rhombohedral InGa2Al2N5 (R3m) by AM05 => hole eff. mass (directional harmonic avg.) 0.574 m0
MgPbSeS (P1) by PBEsol (remark: doubtful: it relaxed to a cell whose proportions differ from the given one's by over 8%) => hole eff. mass (directional harmonic avg.) 0.623 m0, Voigt–Reuss–Hill shear modulus 12.72 GPa, Young's modulus E in the Hill approximation 32.86 GPa, ν_VRH 0.292, longitudinal sound velocity v_l (polycrystalline) 2.755 km s⁻¹
NaBe4As3 (R-3m) by PBEsol => hole eff. mass (directional harmonic avg.) 0.317 m0, Voigt–Reuss–Hill shear modulus 41.96 GPa, Young's modulus E in the Hill approximation 102.4 GPa, elastic stiffness coefficient c11 156.4 GPa, elastic stiffness coefficient c12 38.54 GPa
tetragonal Cu2ZnTiS4 (I-42m) by PBEsol (remark: doubtful) => hole eff. mass (directional harmonic avg.) 3.060 m0